First-principles data

Compound; Space group; Functional; Result; expt.
Na3SeO4F; P-43m; HSE06; "lattice constant a 5.040 Å; density 2.996 g/cm³; mean distance to the nearest neighbour 1.997 Å"; -
1T-HfS2; P-3m1, #164; r²SCAN+D3(BJ); "lattice constant a 3.620 Å; lattice constant c 5.864 Å; density 6.054 g/cm³; mean distance to the nearest neighbour 2.534 Å; shortest distance from S to its first shell of neighbours 2.534 Å; longest distance from S to its first shell of neighbours 2.534 Å"; a = 3.635, c = 5.837 Å (octahedral coordination), density 6.03 g/cm³
Ga2Mg3O6; R3m, #160; r²SCAN; "lattice constant a 3.216 Å; lattice constant c 40.67 Å; density 4.218 g/cm³; mean distance to the nearest neighbour 1.950 Å; shortest distance from Mg to its first shell of neighbours 1.945 Å; longest distance from Mg to its first shell of neighbours 1.973 Å"; -
InHg2AgS4; Cm, #8; r²SCAN; "lattice constant a 15.21 Å; lattice constant b 4.148 Å; lattice constant c 7.210 Å; density 6.155 g/cm³; mean distance to the nearest neighbour 2.494 Å; β of the conventional cell 116.9 °"; -